rhombohedral MgVO2 (space group R-3m, #166) by r2SCAN+U → volume per atom 9.7 Å^3/atom
K3B9C19N4 (space group R3m) by r²SCAN → volume per atom 12.4 Å^3/atom
tetragonal ordered LiSb0.5As0.5 (space group I-4, #82) by r²SCAN → volume per atom 22.4 Å^3/atom
orthorhombic ordered RaSrTa1.5Nb0.5O7 (space group Pmm2, #25) by HSE06 → volume per atom 14.8 Å^3/atom